{"compound": "clean Ru(0001)", "system": "reaction [C5H6O2]H* + Ti(NMe2)4 → [C5H6O2]Ti(NMe2)3* + HNMe2 (Ti(NMe2)4 = tetrakis(dimethylamido)titanium) at a full inhibitor layer of acetylacetone (enol) (bound by Hacac → C5H7O2* + ½ H2; 2.5 per nm²), less one molecule per cell,, at a gas pressure of 10 Pa, in a 1.57 nm² simulation cell", "method": "transition-state theory on r2SCAN+rVV10", "remark": "not checked against measurements; with estimated vibrations", "log10 of the net rate per site in s⁻¹ at 150 °C, ignoring competing reactions": 4.2, "log10 of the net rate per site in s⁻¹ at 250 °C, ignoring competing reactions": 3.8, "log10 of the net rate per site in s⁻¹ at 350 °C, ignoring competing reactions": 2.3}
{"compound": "amorphous 1:3:6 indium-gallium-zinc oxide", "system": "O atom (neighbours Ga at 1.86 Å (which has 4 O), Zn at 1.95 Å (4 O), Zn at 2.06 Å (4 O), Zn at 2.25 Å (5 O); 2.39 Å from the defect) at interstitial H (charge 0; as H on metal; nearest metals Zn at 1.8 Å, Ga at 2.8 Å, Zn at 2.9 Å, Zn at 3.0 Å and Zn at 3.2 Å)", "method": "HSE06 on r2SCAN geometries", "remark": "a learned potential made the glass; the structure isn't a minimum in HSE06; this form is never the stable one in HSE06", "¹⁷O Fermi contact term [MHz]": -17.3, "principal value of A(¹⁷O) with the smallest magnitude [MHz]": -7.7, "intermediate-magnitude principal value of the ¹⁷O hyperfine tensor [MHz]": -7.7, "principal value of A(¹⁷O) with the largest magnitude [MHz]": -36.5}
{"compound": "a single W adatom on bare Si(100), with buckled dimers (p(2×2))", "system": "unreacted with the surface", "method": "r2SCAN+rVV10", "remark": "this method missed its lab check; may include a change of the surface itself", "energy gain on adsorption of an isolated atom, E(slab) + E(free atom) − E(adatom/slab) [eV]": 5.69}
{"compound": "hydroxylated bixbyite In2O3(111), with 3.4 bridging OH per nm²", "system": "surface O atom (bonded to H and 2 In; level with the surface's top heavy atom; one of 3 alike)", "method": "r2SCAN ΔSCF on r2SCAN+rVV10 geometries", "O 1s BE (vs. E_vac, one-point calibration to experiment) [eV]": 535.39, "O 1s CLS relative to the substrate component [eV]": 1.52, "ΔBE_initial(O 1s) vs. substrate peak [eV]": 0.35, "core-hole screening contribution to the O 1s BE shift relative to the substrate signal [eV]": 1.17}
{"compound": "gas-phase dissociative electron attachment e⁻ + SnCl(NMe2) → Sn(NMe2)⁻ + Cl", "method": "PBE0-D3(BJ)//ωB97X-D3(BJ)", "remark": "not checked against measurements", "thermodynamic threshold energy at 0 K [eV]": 3.40}
{"compound": "hydroxylated α-Al2O3(0001) (15.3 bridging OH/nm²)", "system": "surface O atom (bonded to H and 2 Al, and to Hf of the adsorbate; donating an H bond to N; level with the adsorbate-free surface's top heavy atom) beside the adsorbed product of the step O-H* + O-Hf(NEtMe)3* → (O)2Hf(NEtMe)2* + HNEtMe (earlier: Hf(NEtMe)4 binds at O-H and loses NEtMe as HNEtMe), θ = 0.73 nm⁻²", "method": "HSE06 ΔSCF on r2SCAN+rVV10 geometries", "remark": "its lab check passed, but had no case like this; the product may have lower forms", "O 1s binding energy (referenced to the vacuum level of the adsorbate-free surface, calibrated to one measured line) [eV]": 535.85, "O 1s CLS relative to the substrate component [eV]": 1.69}
{"compound": "T′-La2PdO4", "space_group": "I4/mmm", "system": "r2SCAN structure", "method": "PBEsol + Boltzmann transport with a constant mean free path", "remark": "the same calculation in r2SCAN missed its lab check; it has a gap, or nearly one, in some functional, so may be no metal; the mean Hall coefficient's sign depends on the scattering that is assumed; may not be converged; so anisotropic that a polycrystal's value can lie far from the mean; numerically unsure, as it hardly conducts in one direction", "ordinary RH (B ∥ a, B → 0, 295 K) [×10⁻¹⁰ m³/C]": 25.9, "initial slope dρ_H/dB of the ordinary Hall resistivity at 295 K for B ∥ c (negative if electron-like) [×10⁻¹⁰ m³/C]": 2.89, "orientationally averaged weak-field ordinary Hall coefficient at 295 K [×10⁻¹⁰ m³/C]": 18.2}
{"compound": "O vacancy near the amorphous HfO2/amorphous SiO2 interface (model 2)", "system": "1.2 Å into the amorphous SiO2 from interface 1, total charge 0, reaction: Si-Si + a free H atom → Si• + H-Si, or a bridge of H", "method": "HISS", "remark": "one path at one site in one model; not checked against measurements", "energy of the initial state relative to the neutral site alone and a free H atom [eV]": 0.01, "energy of the transition state relative to the neutral site alone and a free H atom [eV]": 0.12, "energy of the final state relative to the neutral site alone and a free H atom [eV]": -0.55}
{"compound": "loss of one O atom from adsorbed CO2 to the Mo(111) surface, leaving CO* and O*", "method": "rev-vdW-DF2", "remark": "this method missed its lab check", "activation energy from the adsorbed reactant [eV]": 0.58, "energy of the activated complex relative to the reactant in the gas phase [eV]": -1.43}
{"compound": "orthorhombic Pca2_1 Hf0.5Zr0.5O2:Y (6.25% of cation sites) with compensating vacancies on 1.56% and additional uncompensated vacancies on 1.56% of the O sites", "system": "zero stress, one Hf15Zr15Y2O62 special quasirandom structure (SQS)", "method": "DFT (PBEsol)", "remark": "not checked against measurements", "theoretical band-gap energy (counting any defect levels) [eV]": 1.12}
{"compound": "same-plane sulfur divacancy in freestanding single-layer SnS with the puckered structure", "method": "HSE06 hybrid DFT", "remark": "the same atoms are lower as another defect; not checked against measurements", "neutral-defect formation energy with μ_S from α-S [eV]": 4.10, "zero-charge formation energy in Sn-rich growth conditions [eV]": 2.46, "zero-charge formation energy in S-rich growth conditions [eV]": 4.10}
{"compound": "H elimination from adsorbed cyclo[CH2CH2CH2CH2CHCH] to adsorbed cyclo[CH2CH2CH2CHCHCH] plus adsorbed H on the Al-terminated RuAl(100) surface", "method": "r2SCAN+rVV10//rev-vdW-DF2", "remark": "not checked against measurements", "reaction energy for separately adsorbed reactants and products [eV]": -0.05}
{"compound": "an isolated pair of neutral Be and Ne atoms", "system": "lowest electronic state found, relative to the separate atoms", "method": "scalar-relativistic r2SCAN", "remark": "not checked against measurements", "V(r = 0.05 Å) [eV]": 8351.6, "V(r = 0.07 Å) [eV]": 5364.9, "V(r = 0.1 Å) [eV]": 3234.6, "V(r = 0.125 Å) [eV]": 2289.0, "V(r = 0.15 Å) [eV]": 1687.0, "V(r = 0.2 Å) [eV]": 995.3}
{"compound": "NiYSi3", "space_group": "Cmmm", "system": "after r2SCAN structural relaxation, unit cell with a < c < b", "method": "LAK", "ballistic conductance per unit area across the (111) plane [×10¹⁵ S/m²]": 0.419}
{"compound": "atomic F adsorbed on amorphous SiO2 with 4.1 F per nm²", "system": "coverage 0.69 per nm²", "method": "r2SCAN+rVV10", "remark": "one small patch, and a learned potential made the glass; the surface is metastable, as it has a lower form; a bond of the surface opens", "surface deformation energy [eV]": 5.89, "E_int between the deformed adsorbate and surface [eV]": -7.60, "nonlocal vdW term of the adsorption energy [eV]": 0.00, "change in zero-point energy upon adsorption [eV]": 0.07, "maximum adsorbate vibrational wavenumber (harmonic approximation) [cm⁻¹]": 973}
{"compound": "amorphous 2:3:1 indium-gallium-zinc oxide", "system": "O atom (of a hydroxyl; neighbours Ga at 1.85 Å (which has 4 O), In at 2.21 Å (6 O); H at 1.000 Å; 1.0 Å from the defect) at interstitial H (charge +1; as a hydroxyl; nearest metals Ga at 2.4 Å, In at 2.6 Å, In at 2.9 Å, Zn at 3.0 Å and Ga at 3.1 Å)", "method": "r2SCAN meta-GGA", "remark": "such values missed their lab check; a learned potential made the glass; includes a lasting rearrangement of the glass", "¹⁷O NMR quadrupolar coupling parameter C_Q [MHz]": 6.50, "quadrupolar asymmetry": 0.41}
{"compound": "monoclinic hafnium(IV) oxide", "system": "oxygen–hafnium divacancy (VO–VHf), charge -3, spin 1/2, on the O site with 3 Hf at a mean 2.08 Å, about C1 symmetry, nucleus: O with 4 Hf at 2.10 to 2.27 Å, 2.1 Å from the atom with the most spin", "method": "HSE06 hybrid DFT", "remark": "the sign means little, as η is near 1", "eQV_zz/h at the ¹⁷O nucleus [MHz]": -0.85, "η_EFG": 0.94}
{"compound": "germanium", "system": "substitutional rhodium (RhGe), μ_tot(q = +1) = 0 μB, μ_tot(q = 0) = 1 μB", "method": "r2SCAN meta-GGA", "remark": "such values missed their lab check", "relaxation energy in charge state +1, from the equilibrium geometry of charge state 0 [eV]": 0.02, "S (q = +1, from the q = 0 geometry)": 0.98, "effective phonon frequency ħΩ for charge state +1 in the +1/0 configuration coordinate diagram [meV]": 20, "relaxation energy in charge state 0, from the equilibrium geometry of charge state +1 [eV]": 0.02, "S (q = 0, from the q = +1 geometry)": 0.99, "effective phonon frequency ħΩ for charge state 0 in the +1/0 configuration coordinate diagram [meV]": 20}
{"compound": "barium silicide", "space_group": "P6/mmm", "system": "r2SCAN-relaxed structure", "method": "LAK + Boltzmann transport with a constant mean free path", "remark": "the same calculation in r2SCAN missed its lab check; the lattice has imaginary phonons at 295 K in one or more functionals; so anisotropic that a polycrystal's value can lie far from the mean", "Hall carrier density at 295 K from the absolute value of the average Hall coefficient [×10²² cm⁻³]": 5.22, "carrier Hall mobility normalised to a mean free path of 1 nm at 295 K [cm²/(V s)]": 0.918}
{"compound": "gas-phase reaction Si(OCH3)3(CH2CH2CH3) + Si(OH)(NH2)3 → Si(NH2)3(OSi(OCH3)2(CH2CH2CH3)) + CH3OH", "system": "second reactant: a molecular model of a silanol on nitride; surface modeled: silicon nitride", "method": "ωB97X-D3(BJ)", "ΔS_rxn at 298 K and 1 bar [J/(mol K)]": -28.0, "zero-point energy correction to the reaction enthalpy [kJ mol⁻¹]": 0.6}
{"compound": "low-density amorphous InGaZnO4 (5.24 g/cm³)", "system": "In atom (bonded to 5 O; 3.13 Å from the defect) at an O vacancy holding one H (charge +1; as H on metal; the missing O was bonded to 2 In and 1 Ga; nearest metals In at 2.0 Å, Ga at 2.0 Å, In at 2.1 Å, Ga at 3.0 Å and In at 3.5 Å)", "method": "r2SCAN meta-GGA", "remark": "such values missed their lab check, which had only other elements; a learned potential made the glass", "nuclear quadrupole interaction constant C_Q(¹¹⁵In) [MHz]": -391, "quadrupolar asymmetry": 0.25}
{"compound": "Ir(PF3)3/IrAl(110) with mixed Al/Ir termination", "method": "r2SCAN+rVV10//rev-vdW-DF2", "remark": "the same calculation in rev-vdW-DF2 missed its lab check", "formation energy w.r.t. Ir(s) + HF(g) + PH3(g) + H2(g) [eV]": -8.70}
{"compound": "ordered Hf0.5Zr0.5O2", "space_group": "Cmmm", "system": "sodium substitutional on zirconium (NaZr)", "method": "DD-RSH-CAM", "shortest Na–O separation, defect charge +1 [Å]": 2.13, "displacement of Na from the lattice site in charge state +1 [Å]": 0.16, "shortest Na–O separation, defect charge 0 [Å]": 2.09, "displacement of Na from the lattice site in charge state 0 [Å]": 0.36, "shortest Na–O separation, defect charge -2 [Å]": 2.24, "displacement of Na from the lattice site in charge state -2 [Å]": 0.08}
{"compound": "the gas-phase dissociative electron attachment e⁻ + SiMe(OH) → Si(OH)⁻ + CH3", "method": "r2SCAN-D4//ωB97X-D3(BJ)", "remark": "not checked against measurements", "thermodynamic threshold energy at 0 K [eV]": 2.35}
{"compound": "a single Ru adatom on Cu(111)", "method": "transition-state theory on r2SCAN+rVV10", "remark": "this method missed its lab check on barriers; only a scale, as the barrier is under 3 kT", "adatom hop rate per path along the easy diffusion direction at 25 °C [s⁻¹]": 7.6e+11, "adatom hop rate per path along the easy diffusion direction at 100 °C [s⁻¹]": 9e+11, "adatom hop rate per path along the easy diffusion direction at 250 °C [s⁻¹]": 1.1e+12, "adatom hop rate per path along the easy diffusion direction at 400 °C [s⁻¹]": 1.2e+12}
{"compound": "Si0.5Ge0.5(100)-(2×1) with the dangling bond of every dimer atom saturated by one H", "system": "C atom (in C2H5Zn; bonded to 2 H, C and Zn) of reacted ZnEt2 (split into C2H5Zn (on Ge) and C2H5 (on Si)), θ = 0.82 nm⁻²", "method": "r2SCAN ΔSCF on r2SCAN+rVV10 geometries", "remark": "its lab check passed, but had no case like this; one random arrangement of the alloy; other products may be lower; a charge-transfer final state, so the main line may lie higher", "C 1s binding energy (referenced to the vacuum level of the adsorbate-free surface, calibrated to one measured line) [eV]": 288.59}
{"compound": "gas-phase reaction V(OMe)4 + NH3 → V(NH2)(OMe)3 + MeOH", "method": "r2SCAN-D4//PBE0-D3(BJ)", "remark": "not checked against measurements; the saddle lies below the separated products; the barrier from the reactants' complex may be much higher", "Δ‡H (one step, 298 K, from separated reactants) [kJ mol⁻¹]": 45.1}
{"compound": "clean Pd(111)", "system": "etch step SF6(g) → F (on 1 Pd) + F (on 3 Pd) + SF4 (on 1 Pd), where the SF4 is held only through its F, with no bond from its S to the surface (SF6 breaking its S-F bond), 1.05 nm² surface cell", "method": "rev-vdW-DF2//r2SCAN+rVV10", "remark": "not checked against measurements; its electronic state is in doubt", "adsorption energy of the reactant in the initial state, negative when bound [eV]": -0.19, "energy change from the separated reactants to the product [eV]": -0.73}
{"compound": "gas-phase ligand-exchange reaction MoOCl4 + Al(CH3)3 → MoO(CH3)Cl3 + Al(CH3)2Cl", "method": "ωB97M-V//ωB97X-D3(BJ)", "remark": "not checked against measurements", "enthalpy change from reactants to products at 298 K [kJ mol⁻¹]": -93.7, "Gibbs free energy of reaction at 100 °C and 1 bar [kJ mol⁻¹]": -98.7, "Gibbs free energy of reaction at 200 °C and 1 bar [kJ mol⁻¹]": -100.4, "Gibbs free energy of reaction at 300 °C and 1 bar [kJ mol⁻¹]": -102.1, "Gibbs free energy of reaction at 400 °C and 1 bar [kJ mol⁻¹]": -103.8}
{"compound": "clean Ta(110)", "system": "C atom (in C2H3O; bonded to O and C, and to 3 Ta of the surface) of reacted acetic acid (split into C2H3O (on Ta) and OH (on Ta)), θ = 0.81 nm⁻²", "method": "r2SCAN on r2SCAN+rVV10 geometries", "remark": "other products may be lower", "ground-state Bader charge of C [e]": -0.38, "q_Bader(C) with the core hole (hole charge included) [e]": -0.85, "screening electrons gained by the adsorbate with the core hole (Bader count, which overstates charge transfer)": 0.84}
{"compound": "amorphous 1:1:2 indium-gallium-zinc oxide", "system": "random atom, defectless", "method": "LAK ΔSCF on r2SCAN geometries", "remark": "not checked against measurements; a learned potential made the glass", "average Zn 2p binding energy shift of 12 sites with respect to the Zn average in the defect-free film [eV]": -0.09, "XPS binding-energy shift of Zn 2p from the zinc average in the defect-free film (lowest value among 12 sites) [eV]": -0.54, "maximum ΔEB(Zn 2p) over 12 sites, referenced to the mean for Zn in the defect-free film [eV]": 0.44, "1σ width of the Zn 2p core-level shift (CLS) distribution for 12 sites [eV]": 0.28, "avg. ΔBE(Zn 2p) (8 sites bonded to 4 O, vs. mean Zn BE of the defect-free film) [eV]": -0.20, "avg. ΔBE(Zn 2p) (4 sites bonded to 5 O, vs. mean Zn BE of the defect-free film) [eV]": 0.12}
{"compound": "GaN in the flat-layer P6_3/mmc-type hexagonal structure (planarity imposed), 8.33% of cation sites occupied by Gd", "system": "on a wurtzite-phase (0001) template at +3% epitaxial strain, single quasirandom Ga44Gd4N48 supercell", "method": "r2SCAN meta-GGA", "remark": "not checked against measurements", "relative energy (wurtzite film = 0) [meV per formula unit]": 383.8}